{"compound": "β-Ga2O3 (010) surface without adsorbates", "system": "surface Ga atom (bonded to H and 3 O; 0.1 Å above the adsorbate-free surface's top heavy atom) beside the adsorbed product of the step H2 → H* + H* (H2 dissociates at a bond to H), adsorbate coverage of 0.73 per nm²", "method": "r2SCAN ΔSCF on r2SCAN+rVV10 geometries", "remark": "its lab check passed, but had no case like this; the surface is metastable, as it has a lower form; its calibration, in a metal, may not carry over; the product may have lower forms", "Ga 2p3/2 binding energy (referenced to the vacuum level of the adsorbate-free surface, calibrated to one measured line) [eV]": 1123.20}
{"compound": "Si0.5Ge0.5(100)-(2×1), with one H on each dimer atom", "system": "Ga atom (in Cl3Ga; bonded to 3 Cl, and to Ge of the surface) of reacted GaCl3 (inserted into a surface Ge-Si bond), coverage 0.82 per nm²", "method": "r2SCAN ΔSCF on r2SCAN+rVV10 geometries", "remark": "its lab check passed, but had no case like this; one random arrangement of the alloy; its calibration, in a metal, may not carry over; other products may be lower", "Ga 2p3/2 binding energy (referenced to the vacuum level of the adsorbate-free surface, calibrated to one measured line) [eV]": 1122.45}
{"compound": "clean (10-10) surface of GaN", "system": "surface Ga atom (bonded to 3 N, and to Cl of the adsorbate; 0.1 Å below the adsorbate-free surface's top heavy atom; Ga-N 1.82 to 1.94 Å, Ga-adsorbate Cl 2.31 Å; one of 2 alike) beside intact adsorbed Si2Cl6, adsorbate coverage of 1.01 per nm²", "method": "HSE06 ΔSCF on r2SCAN+rVV10 geometries", "remark": "its lab check passed, but had no case like this; partly dissociated, with a bond stretched by over 18%; its calibration, in a metal, may not carry over; at best metastable, as a reacted form is lower", "Ga 2p3/2 binding energy (referenced to the vacuum level of the adsorbate-free surface, calibrated to one measured line) [eV]": 1121.80}
{"compound": "InGaZnO4 (amorphous, 6.9 surface OH per nm²)", "system": "surface Ga atom (bonded to 3 O, and to N of the adsorbate; 1.1 Å below the adsorbate-free surface's top heavy atom) beside the adsorbed product of the step O-Zr(C5H5)(NMe2)2* + H2O → O-Zr(C5H5)(NMe2)(OH)* + HNMe2 (earlier: ZrCp(NMe2)3 binds at O-H and loses NMe2 as HNMe2), adsorbate coverage of 0.86 per nm²", "method": "r2SCAN ΔSCF on r2SCAN+rVV10 geometries", "remark": "its lab check passed, but had no case like this; one small patch, and a learned potential made the glass; the surface is metastable, as it has a lower form; its calibration, in a metal, may not carry over; the product may have lower forms", "Ga 2p3/2 binding energy (referenced to the vacuum level of the adsorbate-free surface, calibrated to one measured line) [eV]": 1121.93}
{"compound": "clean (110) surface of GaAs", "system": "surface Ga atom (bonded to 3 As, and to I of the adsorbate; 0.2 Å below the adsorbate-free surface's top heavy atom) beside reacted SiH2I2 (split into H2ISi (on As) and I (on Ga)), adsorbate coverage of 0.74 per nm²", "method": "HSE06 ΔSCF on r2SCAN+rVV10 geometries", "remark": "its lab check passed, but had no case like this; its calibration, in a metal, may not carry over; other products may be lower", "Ga 2p3/2 binding energy (referenced to the vacuum level of the adsorbate-free surface, calibrated to one measured line) [eV]": 1122.04}